DFT results

1. monoclinic Ca2AuCu3 (Cm): DFT (r2SCAN) mean radius of the first coordination shell around the copper site 2.746 Å